elementary step Zn(C₂H₅)F* + * → Zn(C₂H₅)* + F* on W(110) / r2SCAN+rVV10//rev-vdW-DF2 (remark: this method puts whole depositions too far uphill; an adsorbate has partly split) / reaction energy with each species adsorbed separately: -0.20 eV
elementary step HCN* → CN* + H* on the Si-terminated (011) surface of IrSi (axes b < a < c) / rev-vdW-DF2 (remark: not checked against measurements) / reaction energy with each species adsorbed separately: 0.09 eV
P-doped amorphous SiO2 (PSG) with eight Si atoms for every P atom (simulation cell Si₃₂P₄O₇₄), reaction P=O + HF → P(F)-OH of one molecule with one P=O bond, at a 1.45 Å bond chosen as representative, where the P under attack has four O neighbors at 1.45, 1.55, 1.55 and 1.59 Å and the O of the double bond is bonded to 1 P / r2SCAN+rVV10 (remark: this method missed its lab check on reaction energies; the glass is a bond-switching model) / energy of the product minus that of the free molecule plus the empty glass: 0.04 eV
amorphous SiO2 with 4.1 OH per nm², reaction O-H* + Ru(acac)2(CO)2 → O-Ru(acac)(CO)2* + Hacac (Ru(acac)2(CO)2 = bis(acetylacetonato)dicarbonylruthenium) at a full inhibitor layer of (dimethylamino)trimethylsilane (bound by SiMe3(NMe2) + H* → SiC3H9* + C2H7N; 2.8 per nm²), less one molecule per cell,, 1.45 nm² cell / optB88-vdW//r2SCAN+rVV10 (remark: not checked against measurements; one patch of a glass that a learned potential made; the slab has a lower form) / E(adsorbed products) − E(separated reactants): -0.31 eV / reaction energy between isolated reactants and isolated products: 0.70 eV
Ru (0001), bare, reaction RuO4 → RuO3* + O* at a full inhibitor layer of ethanethiol (bound by EtSH → C2H5S* + ½ H2; 6.3 per nm²), less one molecule per cell,, cell footprint 1.57 nm² / optB88-vdW//r2SCAN+rVV10 (remark: not checked against measurements; the inhibitors move aside, over an unknown barrier) / E(adsorbed products) − E(separated reactants): -3.58 eV
H-saturated 4H-SiC(0001) with single-bilayer steps, reaction NH3(g) + H* → NH2* + H2(g) (exchange with a surface group; the two bonds swap partners) at a surface C atom at a step's edge, cell cross-section 2.62 nm² parallel to the surface / rev-vdW-DF2//r2SCAN+rVV10 (remark: not checked against measurements) / energy of the separated products relative to the separated reactants: 1.33 eV
elementary step CH₃CH₂CH* + * → CH₃CH₂C* + H* on Mo(110) / rev-vdW-DF2 (remark: not checked against measurements) / reaction energy with each species adsorbed separately: -0.74 eV
Si(001)-(2×1):H with one Sb atom immediately below the reaction site, which is itself not part of the H coverage, reaction Cl* + H* → HCl(g) (recombinative desorption) at the two atoms of one dimer (Si-Cl and Si-H), cell cross-section 2.36 nm² parallel to the surface / rev-vdW-DF2//r2SCAN+rVV10 (remark: not checked against measurements) / reaction energy to the separated products: 1.94 eV / energy of reaction to the adsorbed products (desorption not included): 1.82 eV / product desorption energy: 0.12 eV
the reaction CH3N* → CH3* + N* on Si-terminated TaSi2(10-12) / optB88-vdW//rev-vdW-DF2 (remark: not checked against measurements; the surface itself rearranges) / reaction energy with each species adsorbed separately: -0.28 eV
FSG (SiOF) with 7 at.% F (modeled as Si₃₆F₈O₆₈), reaction Si-F + HCl → Si-Cl + HF of one molecule with one Si-F bond, cleavage of one 1.58 Å bond chosen for a low-lying transition state, the Si under attack having one F neighbor at 1.58 Å and three O at 1.60, 1.61 and 1.61 Å, the leaving F bonded to 1 Si / rev-vdW-DF2 on r2SCAN+rVV10 geometries (remark: the same calculation in r2SCAN+rVV10 missed its lab check on reaction energies; the glass is a bond-switching model) / E_products − E_reactants (free molecule and empty glass as reactants, byproduct removed to the gas phase): 0.48 eV
elementary step Ir(C₂H₅)F₅* + * → Ir(C₂H₄)F₅* + H* on Ir(111) / optB88-vdW//rev-vdW-DF2 (remark: this method puts whole depositions too far uphill) / reaction energy with each species adsorbed separately: -0.32 eV
bare Cu(111), reaction AlMe3 → AlMe2* + Me* (AlMe3 = trimethylaluminium) at a full inhibitor layer of acetic acid (bound by AcOH → C2H3O2* + ½ H2; 6.7 per nm²), 1.48 nm² cell / rev-vdW-DF2//r2SCAN+rVV10 (remark: not checked against measurements; the inhibitors move aside, over an unknown barrier) / E(adsorbed products) − E(separated reactants): -1.34 eV
elementary step CH₃CCHC* + * → CH₂CCHC* + H* on Ni(111) / r2SCAN+rVV10//rev-vdW-DF2 (remark: not checked against measurements) / reaction energy with each species adsorbed separately: -0.10 eV
the reaction SiClI* → SiCl* + I* on Si-terminated MnP-type RhSi(011) (axes b < a < c) / RPBE//rev-vdW-DF2 (remark: not checked against measurements) / reaction energy with each species adsorbed separately: 0.00 eV
Pt(CH₂CHCH)(a) → Pt(a) + CH₂CHCH(a) on the Si-terminated PtSi(011) slab (bulk axes b < a < c) / RPBE//rev-vdW-DF2 (remark: this method puts whole depositions too far uphill) / reaction energy with each species adsorbed separately: -0.09 eV
CHCCHCHCHC* → CHCCH* + CHCHC* on Rh(211) / r2SCAN+rVV10//rev-vdW-DF2 (remark: not checked against measurements; the slab's lower magnetic state isn't used) / reaction energy with each species adsorbed separately: 0.08 eV
reaction cyclo[CH2CH2CHCHCH]* → CpH* + H* on Si-terminated C49-TiSi2(021) (axes a < c < b) / r2SCAN+rVV10//rev-vdW-DF2 (remark: not checked against measurements) / reaction energy with each species adsorbed separately: -0.03 eV
dissociation of adsorbed SiH₃SiHSiH₃ into adsorbed SiH₃SiH and SiH₃ on Si-terminated hexagonal MoSi₂(10-11) / RPBE//rev-vdW-DF2 (remark: not checked against measurements; the surface itself rearranges) / reaction energy with each species adsorbed separately: -0.58 eV
reaction Ti(N(CH3)2)3(NH2)(Cp)* → Ti(N(CH3)2)3Cp(NH)* + H* on N/Ti-terminated TiN(100) / rev-vdW-DF2 (remark: this method puts whole depositions too far uphill) / reaction energy with each species adsorbed separately: 0.54 eV
bare alpha-Al₂O₃(0001), etch step *OH + *OH → *O + H2O(g) (H2O forming from OH and a neighbouring OH; once the site has reacted with 2 HF), simulation cell with a 1.37 nm² cross-section parallel to the surface / rev-vdW-DF2//r2SCAN+rVV10 (remark: not checked against measurements; the initial surface may have a lower form) / reaction energy to the separated products: 2.54 eV / ΔE_rxn before desorption of the products: 1.36 eV
surface decomposition of AlBrI* to AlBr* + I* on the Al termination of Al₃Ti(110) / r2SCAN+rVV10//rev-vdW-DF2 (remark: this method puts whole depositions too far uphill) / reaction energy with each species adsorbed separately: 0.27 eV
amorphous HfO2 with 6.7 OH per nm², reaction MoO2Cl2 → MoO2Cl* + Cl*, 1.19 nm² cell / optB88-vdW//r2SCAN+rVV10 (remark: not checked against measurements; one patch of a glass that a learned potential made; other bonds change too) / E(adsorbed products) − E(separated reactants): -1.64 eV
reaction Mo((CH3)3CN)2(CH3NCH2)(N(CH3)2)* → Mo((CH3)3CN)2(N(CH3)2)* + CH3NCH2* on Si-terminated Mo3Si(110) / RPBE//rev-vdW-DF2 (remark: this method puts whole depositions too far uphill) / reaction energy with each species adsorbed separately: -0.89 eV
loss of chlorine from Al(CH₃CH(CH₂)CH₃)2Cl* to form Al(CH₃CH(CH₂)CH₃)2* and Cl* on aluminum-terminated Al₃Ta(110) / rev-vdW-DF2 (remark: this method puts whole depositions too far uphill; a pose with a barely broken bond is lower) / reaction energy with each species adsorbed separately: 0.37 eV
amorphous TiO₂ film surface with an areal OH density of 4.1/nm², reaction Hacac → acac* + H* (by O-H scission; Hacac = acetylacetone (enol)), cell footprint 1.46 nm² / HSE06-D3(BJ)//r2SCAN+rVV10 (remark: not checked against measurements; one patch of a glass that a learned potential made) / E(adsorbed products) − E(separated reactants): -1.29 eV
BO* dissociation to B* and O* on the Si-terminated (112) surface of tetragonal WSi₂ / RPBE//rev-vdW-DF2 (remark: not checked against measurements; an adsorbed atom has sunk below the surface; the surface itself rearranges) / reaction energy with each species adsorbed separately: 0.47 eV
reaction AlH(CH3)2* → AlH(CH3)* + CH3* on Al-terminated θ-CuAl2(001) precovered with 15.7 Al per nm², 1.46 nm² of surface per periodic cell / RPBE//rev-vdW-DF2 (remark: this method puts whole depositions too far uphill) / reaction energy with each species adsorbed separately: -0.39 eV
hydroxylated m-ZrO₂(-111) surface (4.5 bridging OH/nm²), reaction O-H* + Hf(NMe2)4 → O-Hf(NMe2)3* + HNMe2 (Hf(NMe2)4 = tetrakis(dimethylamido)hafnium) at a full inhibitor layer of butanal (bound by butanal + H* → C4H9O*; 3.0 per nm²), cell footprint 1.33 nm² / optB88-vdW//r2SCAN+rVV10 (remark: not checked against measurements) / E(adsorbed products) − E(separated reactants): -1.24 eV
*CH₂N → *HCN + *H on the Co/Si-terminated CoSi(100) facet / r2SCAN+rVV10//rev-vdW-DF2 (remark: not checked against measurements; the slab's lower magnetic state isn't used) / reaction energy with each species adsorbed separately: 0.46 eV
Si(111) with one F bonded to every outermost Si atom, etch step (*Si)3SiF + F2(g) → (*Si)2SiF2 + *SiF (F2 breaking the Si-Si back bond), simulation cell with a 1.15 nm² cross-section parallel to the surface / HSE06-D3(BJ)//r2SCAN+rVV10 (remark: not checked against measurements) / reaction energy ΔE_r from the isolated reactants to the product: -6.49 eV
amorphous Si₂N₂O with surface coverages of 1.7 nm⁻² for NH₂, 3.4 nm⁻² for OH and 3.4 nm⁻² for NH, reaction O-H* + PCl3 → O-PCl2* + HCl, cell footprint 1.18 nm² / HSE06-D3(BJ)//r2SCAN+rVV10 (remark: not checked against measurements; its edge-sharing tetrahedra may be unusually reactive; one patch of a glass that a learned potential made; the slab has a lower form) / reaction energy between isolated reactants and isolated products: -0.48 eV / annealed-surface reaction energy, separated reactants to separated products: -0.59 eV
the reaction cyclo[C(CH2CH3)(SiCl2)CHCHCHCH]* → cyclo[C(CH2CH3)(SiCl)CHCHCHCH]* + Cl* on Ni-terminated δ-Ni2Si(100) (axes b < a < c) / r2SCAN+rVV10//rev-vdW-DF2 (remark: not checked against measurements) / reaction energy with each species adsorbed separately: -0.04 eV